{"formula": "MgCs2C2O6", "sg": "R-3m", "xc": "DFT-PBEsol", "G_Hill [GPa]": 16.32, "modulus of elasticity (Hill average) [GPa]": 40.57, "polycrystalline Poisson's ratio ν (Hill average)": 0.243, "longitudinal wave velocity of the polycrystalline aggregate [km s⁻¹]": 3.461, "S-wave velocity of the polycrystalline material [km s⁻¹]": 2.016}
{"formula": "SnGe3Si8", "sg": "P3m1", "xc": "DFT-PBEsol", "G_Hill [GPa]": 49.35, "modulus of elasticity (Hill average) [GPa]": 122.8, "elastic modulus C11 [GPa]": 148.3, "elastic modulus C12 [GPa]": 50.03, "elastic modulus C13 [GPa]": 38.19, "elastic modulus C33 [GPa]": 168.9}
{"formula": "BiSbSSe2", "sg": "C2/m", "xc": "rVV10", "G_Hill [GPa]": 22.10, "modulus of elasticity (Hill average) [GPa]": 55.67, "ω_max(Γ) of the simulation cell [1/cm]": 233.3, "polycrystalline Poisson's ratio ν (Hill average)": 0.260}
{"formula": "HgInAlTe4", "sg": "I-4", "xc": "PET-MAD-S 1.6 (machine-learned potential)", "G_Hill [GPa]": 14.72, "modulus of elasticity (Hill average) [GPa]": 37.34, "elastic modulus C11 [GPa]": 39.19, "elastic modulus C12 [GPa]": 15.99, "elastic modulus C13 [GPa]": 23.29, "elastic modulus C33 [GPa]": 39.36}
{"formula": "cadmium cyanamide (CdCN2)", "sg": "R-3m", "xc": "DFT-PBEsol", "remark": "doubtful: it relaxed to a cell whose proportions differ from the given one's by over 8%", "G_Hill [GPa]": 24.26, "modulus of elasticity (Hill average) [GPa]": 67.24, "polycrystalline Poisson's ratio ν (Hill average)": 0.386, "longitudinal wave velocity of the polycrystalline aggregate [km s⁻¹]": 5.202, "S-wave velocity of the polycrystalline material [km s⁻¹]": 2.242, "θD from elastic constants [K]": 319.8}
{"formula": "MgCoSb", "sg": "F-43m", "xc": "PET-OMat-S (machine-learned potential)", "G_Hill [GPa]": 42.12, "modulus of elasticity (Hill average) [GPa]": 108.8, "elastic modulus C11 [GPa]": 144.5, "elastic modulus C12 [GPa]": 58.18, "elastic modulus C44 [GPa]": 41.46, "polycrystalline Poisson's ratio ν (Hill average)": 0.291}
{"formula": "Hg3SSe2", "sg": "Cc", "xc": "DFT-PBEsol", "G_Hill [GPa]": 14.68, "modulus of elasticity (Hill average) [GPa]": 40.41, "ω_max(Γ) of the simulation cell [1/cm]": 258.7, "polycrystalline Poisson's ratio ν (Hill average)": 0.376, "longitudinal wave velocity of the polycrystalline aggregate [km s⁻¹]": 3.050, "S-wave velocity of the polycrystalline material [km s⁻¹]": 1.361}
{"formula": "Al3W4", "sg": "I4/mmm", "xc": "PET-OMat-S (machine-learned potential)", "G_Hill [GPa]": 90.58, "modulus of elasticity (Hill average) [GPa]": 235.3, "elastic modulus C11 [GPa]": 271.1, "elastic modulus C12 [GPa]": 175.2, "elastic modulus C13 [GPa]": 146.4, "elastic modulus C33 [GPa]": 276.2}
{"formula": "ZnLiCsSe2", "sg": "I-4m2", "xc": "PET-OMat-S (machine-learned potential)", "G_Hill [GPa]": 14.62, "modulus of elasticity (Hill average) [GPa]": 36.26, "elastic modulus C11 [GPa]": 56.11, "elastic modulus C12 [GPa]": 8.25, "elastic modulus C13 [GPa]": 13.65, "elastic modulus C33 [GPa]": 31.11}
{"formula": "ordered Cd0.2Hg0.8Se0.2Te0.8", "sg": "R3m", "xc": "Stillinger-Weber (force field)", "G_Hill [GPa]": 16.21, "modulus of elasticity (Hill average) [GPa]": 43.33, "elastic modulus C11 [GPa]": 67.96, "elastic modulus C12 [GPa]": 33.57, "elastic modulus C13 [GPa]": 30.79, "elastic modulus C33 [GPa]": 70.13}
{"formula": "ZnPSe2S", "sg": "P-1", "xc": "rVV10", "G_Hill [GPa]": 14.59, "modulus of elasticity (Hill average) [GPa]": 38.00, "ω_max(Γ) of the simulation cell [1/cm]": 514.3, "ZnPS3–ZnPSe3 mixing energy (R-3 endmembers as reference) [meV per atom]": 2.836, "polycrystalline Poisson's ratio ν (Hill average)": 0.303}
{"formula": "Pt3ZrS8", "sg": "P-3m1", "xc": "DFT (LDA)", "G_Hill [GPa]": 30.58, "modulus of elasticity (Hill average) [GPa]": 76.29, "elastic modulus C11 [GPa]": 158.2, "elastic modulus C12 [GPa]": 56.72, "elastic modulus C13 [GPa]": 33.05}
{"formula": "In2Ga2STe3", "sg": "P3m1", "xc": "rVV10", "G_Hill [GPa]": 13.55, "modulus of elasticity (Hill average) [GPa]": 34.80, "elastic modulus C11 [GPa]": 60.52, "elastic modulus C12 [GPa]": 19.01, "elastic modulus C13 [GPa]": 13.27, "elastic modulus C33 [GPa]": 37.53}
{"formula": "NaRb5H6", "sg": "P-62m", "xc": "SevenNet-l3i5 (machine-learned potential)", "G_Hill [GPa]": 4.35, "modulus of elasticity (Hill average) [GPa]": 12.12, "ω_max(Γ) of the simulation cell [1/cm]": 834.7, "NaH–RbH mixing energy (P63/mmc endmembers as reference) [meV per atom]": 24.28, "polycrystalline Poisson's ratio ν (Hill average)": 0.393}
{"formula": "IrCsS2", "sg": "R-3m", "xc": "SevenNet-l3i5 (machine-learned potential)", "G_Hill [GPa]": 29.09, "modulus of elasticity (Hill average) [GPa]": 77.54, "elastic modulus C11 [GPa]": 135.1, "elastic modulus C12 [GPa]": 60.26, "elastic modulus C13 [GPa]": 49.89, "elastic modulus C33 [GPa]": 110.7}
{"formula": "MgSr5N2Sb2", "sg": "I4/mmm", "xc": "PET-OMat-S+D3(BJ) (machine-learned potential)", "G_Hill [GPa]": 43.40, "modulus of elasticity (Hill average) [GPa]": 102.0, "ω_max(Γ) of the simulation cell [1/cm]": 432.8, "polycrystalline Poisson's ratio ν (Hill average)": 0.175, "longitudinal wave velocity of the polycrystalline aggregate [km s⁻¹]": 4.780, "S-wave velocity of the polycrystalline material [km s⁻¹]": 3.001}